Calculated properties

r2SCAN+rVV10 gives the added Ga atom (originally bonded to 6 F) carrying 2 acac (the surface has 2 F fewer) on GaF₃(011̄2) with an extra GaF₃ formula unit (surface unit cell of 2.01 nm²) (remark: a state may be metastable) a net Bader charge on the Ga atom of 2.10 e, a total ligand charge from Bader analysis of -1.11 e, a displacement of the Ga atom toward the vacuum of 0.94 Å, a shortest Ga–surface bond length of 1.89 Å and a CN of Ga to the surface (remaining bonds, excluding ligands) of 2. r2SCAN+rVV10 predicts that a top Ga atom (originally bonded to 3 F and 2 O) carrying 2 OiPr (the surface has 2 F fewer) on fluorinated β-Ga2O3(010), with 11.6 F per nm² (1.37 nm² cell) (remark: a state may be metastable; the surface is metastable, as it has a lower form) has a net Bader charge on the Ga atom of 2.02 e, a total ligand charge from Bader analysis of -1.12 e, a displacement of the Ga atom toward the vacuum of 0.09 Å, a shortest Ga–surface bond length of 1.87 Å and a CN of Ga to the surface (remaining bonds, excluding ligands) of 3. r2SCAN+rVV10 predicts that the Ga_Mo defect in molybdenite (MoS₂) (space group #194) (remark: this charge state isn't settled) has a Q_Bader(Ga), q = -1 of 1.31 e. r²SCAN gives the Ga_Sc defect in cubic Sc₂O₃ (8a site, CN = 6 (O), d_avg = 2.12 Å) a Q_Bader(Ga), q = 0 of 2.00 e and a Q_Bader(Ga), q = -2 of 0.78 e. r²SCAN gives Ga on Al's site in YAG (Y3Al5O12) (space group Ia-3d) (on the 24d site with 4 O neighbours at a mean 1.77 Å) a Q_Bader(Ga), q = 0 of 1.91 e. r2SCAN+rVV10 gives the Ga_Zn defect in zincblende ZnTe (remark: this charge state isn't settled) a Q_Bader(Ga), q = +1 of 0.74 e and a Q_Bader(Ga), q = -1 of 0.35 e. r2SCAN+rVV10 gives a neutral Ga atom on Al's site in clean AlN(000-1)-2×2 with Al adatoms (1.00 nm² cell) a Bader charge of the Ga atom (in an adatom's place) of 1.34 e, a Bader charge of the Ga atom (in the second atomic layer) of 1.70 e, a Bader charge of the Ga atom (in the fourth atomic layer) of 1.65 e and a Bader charge of the Ga atom (in the sixth atomic layer) of 1.66 e. r²SCAN predicts that the Ga_Ge defect in zincblende GeSi has a Q_Bader(Ga), q = -1 of 0.18 e.